- hexagonal lithium bismuthide (Li3Bi) (P63/mmc), -2.4% [0001] uniaxial strain, lateral dimensions fixed: GLLB-SC CBM effective mass 0.29 mₑ
- tetragonal Sn2PbBaO6 (I4mm): revTPSS CBM effective mass 0.22 mₑ
- cubic ordered In0.25Al0.75As (P-43m), +2.25% [001] uniaxial strain, lateral dimensions fixed: RPBE CBM effective mass 0.08 mₑ
- Ga3AlP3As (Cm), +3% uniaxial strain along [010], other dimensions held: PBEsol (remark: doubtful) CBM effective mass 0.11 mₑ
- trigonal GaScCu2O4 (P-3m1): WC CBM effective mass 0.47 mₑ
- cubic potassium hexabromotellurate (K2TeBr6) (Fm-3m), at p = 2 GPa: PBE CBM effective mass 0.32 mₑ
- rhombohedral ordered MgSe0.2Te0.8 (R3m): PBEsol CBM effective mass 0.20 mₑ
- MoW3S7Te, nanosheet, biaxial strain ε∥ = +1.2%: r2SCAN CBM effective mass 0.34 mₑ
- Ba3AsPO8 (R3m), +4.5% uniaxial strain along [0001]: r2SCAN CBM effective mass 0.51 mₑ
- trigonal Zn2CdMgSe4 (P3m1): revPBE+D3(BJ) CBM effective mass 0.12 mₑ
- hexagonal TaAlC2 (P63mc): r2SCAN CBM effective mass 0.42 mₑ
- InAlO3 (I4/mcm): LDA CBM effective mass 0.20 mₑ